{"formula": "the Σ3 (77-5)/(-1 -1 11)[1-10] asymmetric tilt grain boundary in fcc Al", "xc": "DFT (r2SCAN)", "min. Al-Al interatomic distance, d_min [Å]": 2.70}
{"formula": "Σ9 (111)/(-1-15)[1-10] asymmetric tilt grain boundary in CsCl-type RuAl", "xc": "DFT (r2SCAN)", "min. Al-Al interatomic distance, d_min [Å]": 2.54, "minimum Al-Ru distance [Å]": 2.29, "min. Ru-Ru interatomic distance, d_min [Å]": 2.58}
{"formula": "Σ19 (532)[-111] symmetric tilt grain boundary in L12 Al3Sc", "xc": "DFT (r2SCAN)", "min. Al-Al interatomic distance, d_min [Å]": 2.59, "minimum Al-Sc distance [Å]": 2.76, "min. Sc-Sc interatomic distance, d_min [Å]": 3.68}
{"formula": "CrB-type HfAl", "sg": "Cmcm, orthorhombic", "xc": "rev-vdW-DF2", "d_min(Al-Al) [Å]": 2.628, "minimum Al-Hf distance [Å]": 2.868, "d_min(Hf-Hf) [Å]": 3.242}
{"formula": "Σ59 (553)[1-10] symmetric tilt grain boundary in CsCl-type NiAl", "xc": "DFT (r2SCAN)", "min. Al-Al interatomic distance, d_min [Å]": 2.70, "minimum Al-Ni distance [Å]": 2.27, "min. Ni-Ni interatomic distance, d_min [Å]": 2.42}
{"formula": "Σ15 (5-12)[11-2] symmetric tilt grain boundary in CsCl-type IrAl", "xc": "DFT (r2SCAN)", "min. Al-Al interatomic distance, d_min [Å]": 2.52, "minimum Al-Ir distance [Å]": 2.44, "min. Ir-Ir interatomic distance, d_min [Å]": 2.50}
{"formula": "Hf3Al2", "sg": "P42/mnm, tetragonal", "xc": "rev-vdW-DF2", "d_min(Al-Al) [Å]": 2.588, "minimum Al-Hf distance [Å]": 2.734, "d_min(Hf-Hf) [Å]": 3.207}
{"formula": "Cu2Al3", "sg": "P-3m1, trigonal", "xc": "rev-vdW-DF2", "d_min(Al-Al) [Å]": 2.818, "minimum Al-Cu distance [Å]": 2.456, "d_min(Cu-Cu) [Å]": 2.888}
{"formula": "PtAl2", "sg": "Fm-3m, cubic", "case": "fluorite lattice, pulled along [100], free to deform laterally and in shear", "xc": "DFT (r2SCAN)", "remark": "past the first instability in r2SCAN", "shortest Al–Al bond length at peak stress among bonds present in the unstrained crystal [Å]": 2.58, "maximum Al-Al distance at maximum stress among pairs that are neighbors at zero strain [Å]": 4.57, "minimum Pt–Al distance at maximum stress among atoms that are neighbors in the unstrained crystal [Å]": 2.93, "largest separation of initially neighbouring platinum and aluminum atoms at the highest stress reached [Å]": 2.93}
{"formula": "WAl5", "sg": "P6322", "xc": "rev-vdW-DF2", "d_min(Al-Al) [Å]": 2.746, "minimum Al-W distance [Å]": 2.746}
{"formula": "(101)[010] symmetric tilt grain boundary in θ-CuAl2", "xc": "DFT (r2SCAN)", "remark": "a lower structure of the clean boundary exists", "min. Al-Al interatomic distance, d_min [Å]": 2.66, "minimum Al-Cu distance [Å]": 2.40, "min. Cu-Cu interatomic distance, d_min [Å]": 2.41}
{"formula": "D022 VAl3", "sg": "I4/mmm", "xc": "rev-vdW-DF2", "d_min(Al-Al) [Å]": 2.655, "minimum Al-V distance [Å]": 2.655}
{"formula": "the Σ5 (001) twist grain boundary in CsCl-type RhAl", "xc": "DFT (r2SCAN)", "min. Al-Al interatomic distance, d_min [Å]": 2.76, "minimum Al-Rh distance [Å]": 2.35, "min. Rh-Rh interatomic distance, d_min [Å]": 2.89}
{"formula": "Hf2Al", "sg": "I4/mcm, tetragonal", "xc": "rev-vdW-DF2", "d_min(Al-Al) [Å]": 2.603, "minimum Al-Hf distance [Å]": 2.897, "d_min(Hf-Hf) [Å]": 2.908}
{"formula": "alpha-alane (AlH3)", "xc": "rev-vdW-DF2", "d_min(Al-Al) [Å]": 3.233, "minimum Al-H distance [Å]": 1.721, "d_min(H-H) [Å]": 2.425}